Calculated properties

DFT (r2SCAN) predicts that a Sb atom occupying a Te lattice site (SbTe) (site 1 of 3) in CdMgSTe [P3m1] (site fraction 1/12) (remark: doubtful: the moment doesn't fit the electron count, so bands are partly filled on this k-mesh) has a net μ_spin per cell of 0.556 μB and a maximum local spin moment of 0.169 μB.
optPBE-vdW predicts that a Cd atom occupying a Mg lattice site (CdMg) in Y2MgN [P63/mmc] (site fraction 1/8) (remark: doubtful: it includes the strain energy of another functional's geometry) has a substitution energy E_sub of -0.44 eV.
r2SCAN+SOC predicts that the neutral Ag vacancy (VAg) (next to 12 Ag) in In4Ag5Au3 [P3m1] (pure-element reservoirs, 48-atom supercell) (remark: doubtful: it includes the strain energy of another functional's geometry) has an E_form of 0.98 eV.
r2SCAN+rVV10 predicts that the (100) surface of RuRh3 [I4/mmm] (7.5 Å film) has a DOS within ~0.2 eV of EF of 1.727 states/eV per atom.
DFT (r2SCAN) gives a (111) slab of L12 Co3V (8.0 Å slab) (remark: doubtful) a DOS within ~0.2 eV of EF of 0.615 states/eV per atom, an electron spin polarization in an energy window around EF of -74.57 % and a maximum local spin moment of 1.776 μB.
DFT (LDA) gives the (10-10) surface of MgIn2 [P-62m] (4.8 Å film) (remark: doubtful: it includes the strain energy of another functional's geometry) an E_surf of 0.70 J m-2.
DFT (r2SCAN) gives a neutral Se-on-W antisite (SeW) (next to 5 S and 1 Se) in W2Nb2S7Se [P1] (supercell of 24 atoms) a DOS within ~0.4 eV of EF of 0.319 states/eV per atom.
DFT (LDA) predicts that AlCuSc2 [P4/mmm] has a formation enthalpy of -0.39 eV per atom.
hybrid DFT (HSE06) gives Sc2S2Se [Immm] a lattice parameter a of 3.758 Å, a lattice constant b of 5.103 Å and a c of 11.90 Å.
PBEsol+D3(BJ) gives a Sn atom occupying an As lattice site (SnAs) (site 2 of 3) in Ga6As5Sb [Pmm2] (site fraction 1/20) (remark: doubtful: it includes the strain energy of another functional's geometry) a substitution energy E_sub of 1.22 eV.
hybrid DFT (HSE06) gives the (100) surface of MgHg4SeTe4 [Imm2] (6.8 Å film) a conduction band minimum below the vacuum level of 3.87 eV.
r2SCAN+rVV10 gives Ca2RuSi2 [C2/m] an average volume per atom of 20.5 Å³ per atom.
DFT (r2SCAN) gives a (010) slab of V2AlTiC4 [C2/m] (4.4 Å slab) (remark: doubtful: the cells may differ in a second way, such as a distortion that only some of them made, so their differences needn't come from the stated change) a work function φ of 4.58 eV.
DFT (LDA) gives the (100) surface of BaYb2NiO5 [Immm] (3.7 Å film) (remark: doubtful: it includes the strain energy of another functional's geometry) an E_surf of 1.29 J m-2.
DFT (PBEsol) predicts that Hg3BeS4 [P-43m] has a computed energy band gap of 0.39 eV.
DFT (PBEsol) gives the neutral C vacancy (VC) (site 1 of 3) in Cr2Ti6C3N5 [P1] (supercell of 32 atoms) a DOS within ~0.4 eV of EF of 0.410 states/eV per atom, an electron spin polarization in an energy window around EF of 0.76 %, a net μ_spin per cell of 6.695 μB and a maximum local spin moment of 1.796 μB.
DFT (PBEsol) predicts that Ag substituting for Pt (site 4 of 4) in Pt9CuSn2 [P4/mmm] (1 in 18) has a DOS within ~0.4 eV of EF of 0.694 states/eV per atom.
DFT (PBEsol) predicts that Sn3Si3N8 [Cc] (remark: doubtful: two programs disagree under PBEsol) has a formation enthalpy of -0.42 eV per atom.
DFT (LDA) predicts that the (100) surface of FeCoPd2 [I4/mmm] (7.5 Å film) has a work function φ of 4.84 eV.
DFT (PBEsol) gives Se substituting for Zn in wurtzite ZnO [P63mc] (1 in 18) a substitution energy E_sub of 4.34 eV.
DFT (r2SCAN) predicts that the neutral Al vacancy (VAl) (next to 6 Al, 4 Ni and 4 Pt) in Al4Ni2PtRu [P4mm] (supercell of 32 atoms) has an average outward breathing displacement of the defect's nearest neighbours of -0.012 Å and a largest displacement magnitude among host-lattice atoms of 0.108 Å.
OFR2 predicts that Mo4Sc4B3C3 [P-1] (remark: doubtful: it includes the strain energy of another functional's geometry) has a formation enthalpy of -0.41 eV per atom.
vdW-DF2 gives InPd12Zr3 [P4/mmm] a DOS within ~0.4 eV of EF of 0.158 states/eV per atom.
DFT (r2SCAN) gives a (010) slab of Ni2Sc2Si [C2/c] (10.0 Å slab) a work function φ of 3.71 eV.
BEEF-vdW gives a neutral In-on-Sn antisite (site 1 of 3) in La2Pd3InSn4 [P-4m2] (30-atom cell) a DOS within ~0.4 eV of EF of 0.427 states/eV per atom.
MACE-MPA-0 (machine-learned potential) gives a (100) slab of Sc4YN5 [C2/m] (13.9 Å slab) an E_surf of 2.56 J m-2.
hybrid DFT (HSE06) gives a neutral Mg-on-Mo antisite in MgMo2Si2 [P4/mbm] (30-atom cell) a DOS within ~0.4 eV of EF of 0.140 states/eV per atom.
hybrid DFT (HSE06) predicts that a (001) slab of SnPt8 [I4/mmm] (7.9 Å slab) has a computed energy band gap of 0.00 eV.
DFT (PBEsol) gives In3YLa2SeS5 [Cm] a formation enthalpy of -1.39 eV per atom.
DFT (r2SCAN) gives a F atom occupying an O lattice site (FO) (site 8 of 8) in Zn4Sn3MgO8 [Pm] (site fraction 1/16) a computed width of the largest electronic gap close to EF of 1.094 eV and a computed energy gap between occupied and unoccupied states of 0.000 eV.
DFT (r2SCAN) predicts that a Hf atom occupying an In lattice site (HfIn) (10-fold site) in tetragonal InTe [I4/mcm] (site fraction 1/16) has a lattice parameter a of 8.263 Å and a c of 7.389 Å.
optB86b-vdW gives BiSb5Te9 [P3m1] a computed energy gap between occupied and unoccupied states of 0.188 eV.